DFT results

monoclinic Bi4Ti3O12 (C2/m, No. 12), under biaxial strain of +1.6% in the (001) plane, other dimensions fixed by PBE → orientationally averaged effective hole mass (harmonic average) 1.750 m0, E_strain 3.704 meV per atom, mean biaxial stress (tension positive) 3.000 GPa
monoclinic GeC3O8 (C2, No. 5), +4.5% (001) biaxial strain by LDA → orientationally averaged effective hole mass (harmonic average) 2.014 m0
orthorhombic GaAl2N3 (Immm, No. 71) by PBEsol → orientationally averaged effective hole mass (harmonic average) 0.710 m0
Ba3HfSn2O9 (P4/mmm), -0.5% uniaxial strain along [110] by PBEsol → orientationally averaged effective hole mass (harmonic average) 1.778 m0, E_strain 0.318 meV per atom, σ_uniaxial (tensile > 0) -1.223 GPa
demicheleite-(I) (BiSI), -4.5% [100] uniaxial strain, lateral dimensions fixed by r²SCAN+rVV10 (remark: doubtful) → orientationally averaged effective hole mass (harmonic average) 1.226 m0
Ge2AlTaO6 (P4/mmm) by PBEsol (remark: doubtful) → orientationally averaged effective hole mass (harmonic average) 0.443 m0
h-BN (P63/mmc, No. 194) by vdW-DF (remark: doubtful) → orientationally averaged effective hole mass (harmonic average) 1.017 m0
tetragonal Sr2WTeO8 (I-4, No. 82) by PBE (remark: doubtful) → orientationally averaged effective hole mass (harmonic average) 3.375 m0